compound	symmetry	case	functional	result
CaEu₄F₁₀	Immm	-	DFT (r2SCAN)	cell volume per atom 16 Å³ per atom
Cr₂AsO₆	P4₂/mnm	-	DFT (PBE)	bulk modulus B 218 GPa
RhPt3Zn4	I4/mmm	-	DFT (r2SCAN)	ρ 14.23 g/cc; signed distance to the hull of all other phases (positive above) 10 meV atom⁻¹; cohesive energy Ec 4.14 eV/atom; total DOS at the Fermi energy 0.19 per eV per atom
Zr₂BeB₃	Pmma	no spin	DFT (r2SCAN)	shear modulus of elasticity 189 GPa; modulus of elasticity 434 GPa
Cs7Ni2F11	I4/mmm	-	r2SCAN+U	ρ 4.99 g/cc; signed distance to the hull of all other phases (positive above) 22 meV atom⁻¹
dipotassium carbonate	Pmmn	-	DFT (r2SCAN)	magnetic moment 0.0 μ_B/atom
FeSeS	Pca21	-	DFT (r2SCAN)	formation energy per atom -0.4 eV/atom
MnF2	Pbcn	-	DFT (r2SCAN)	magnetic moment 0.0 μ_B/atom
Ba2LaBiO6	C2/m	-	DFT (PBE)	ρ 6.84 g/cc; cohesive energy Ec 5.29 eV/atom
K₂NaBF₆	Fm3̄m	-	DFT (r2SCAN)	ρ 3.18 g/cc; signed distance to the hull of all other phases (positive above) 279 meV atom⁻¹; cohesive energy Ec 4.27 eV/atom
Ni2Fe(CN)6	P-31m	-	DFT (r2SCAN)	cell volume per atom 12 Å³ per atom
Rb2MoBr6	P4/mnc	-	r2SCAN+U+rVV10	cell volume per atom 32 Å³ per atom
KNiCoF₆	P4/nmm	-	r2SCAN+U	formation energy per atom -2.4 eV/atom
PaTaN₃	Pnma	-	DFT (r2SCAN)	computed bandgap 0.0 eV
Th₃P₂	I4₁/amd	-	DFT (r2SCAN)	magnetic moment 0.0 μ_B/atom
K₆AsI₃	P3̄1c	-	DFT (PBE)	computed bandgap 0.3 eV